LAK gives Pb₃S₂Se₃Sn₂ (Cm, no. 8) (remark: doubtful: it includes the strain energy of another functional's geometry) a mixing enthalpy with respect to C2/m Pb₃Sn₂S₅ and C2/m Pb₃Sn₂Se₅ of -15.20 meV atom⁻¹.